DFT results

a FeB-type TiSi(100) slab (Pnma, orthorhombic) (d_slab = 9.8 Å) was studied in PBE, where its γ_surf equals 2.32 J m-2.
Within PBEsol, the (010) surface of HfZrN2 (C2/m) (6.4 Å film) is found to have a γ_surf of 3.02 J m-2.